DFT results

According to ωB97M-V//ωB97X-D3(BJ), the gas-phase reaction e + HfH2Cl2 → HfHCl2 + H⁺ + 2e (remark: not checked against measurements) has an Eth (thermochemical, 0 K) of 16.78 eV.